Calculated properties

[GGA-PBEsol] perovskite-type PbTiO3, (110) film at +2% biaxial strain, space group P1, pseudocubic axes a ≤ b, single domain at 0 K and fixed strain (remark: the same calculation in r2SCAN+rVV10 missed its lab check; the cell is polar, so this may be a frozen ferroelectric's response): lowest principal value of the static dielectric constant κ = 22.0, intermediate principal component of the diagonalized static dielectric tensor = 82.5, highest principal value of the static permittivity tensor = 175
[GGA-PBEsol] perovskite KNbO3, (110) film at +2% biaxial strain, space group P1, pseudocubic axes a ≤ b, single domain at 0 K and fixed strain (remark: the same calculation in r2SCAN+rVV10 missed its lab check; functionals disagree over twofold along one direction; functionals give different space groups; the cell is polar, so this may be a frozen ferroelectric's response; one mode may be slightly unstable): lowest principal value of the static dielectric constant κ = 19.0, intermediate principal component of the diagonalized static dielectric tensor = 38.6, highest principal value of the static permittivity tensor = 48.3
[r2SCAN+rVV10 with PBEsol's Born charges and ε∞] perovskite SrZrO3 supercell of 8 formula units with 1 Zr replaced by In and 1 H added interstitially, lowest arrangement found, stress-free, space group P1, pseudocubic axes a ≤ b ≤ c, single domain at 0 K and fixed strain (remark: this method missed its lab check; the cell is polar, so this may be a frozen ferroelectric's response): lowest principal value of the static dielectric constant κ = 26.2, intermediate principal component of the diagonalized static dielectric tensor = 29.5, highest principal value of the static permittivity tensor = 35.5
[GGA-PBEsol] (110)-oriented BaTiO3/BaSnO3 perovskite superlattice, 2 and 2 cation planes in turn, stress-free, space group Pma2, pseudocubic axes a ≤ b, single domain at 0 K and fixed strain (remark: the same calculation in r2SCAN+rVV10 missed its lab check; the cell is polar, so this may be a frozen ferroelectric's response): lowest principal value of the static dielectric constant κ = 22.6, intermediate principal component of the diagonalized static dielectric tensor = 36.3, highest principal value of the static permittivity tensor = 68.4
[DFT-LDA] Ruddlesden-Popper Sr5Ti4O13 with 2 Ca for Sr in 2 formula units, lowest arrangement found, stress-free, space group Cc, the ideal Ruddlesden-Popper cell's axes a ≤ b, single domain at 0 K and fixed strain (remark: the same calculation in r2SCAN+rVV10 missed its lab check; functionals disagree over twofold along one direction; the cell is polar, so this may be a frozen ferroelectric's response): lowest principal value of the static dielectric constant κ = 43.7, intermediate principal component of the diagonalized static dielectric tensor = 143, highest principal value of the static permittivity tensor = 179